Computed values

the CF2/monoclinic WO3(001) adsorption system, bare surface (coverage 0.92 per nm², intact) was studied in r2SCAN+rVV10 (remark: a self-trapped state could be lower; the gap nearly closes, so it's sensitive to the cell and method), where its shortest C(adsorbate)-O(surface) bond length equals 1.35 angstrom and its maximum change in C–F bond length upon adsorption equals 0.036 angstrom.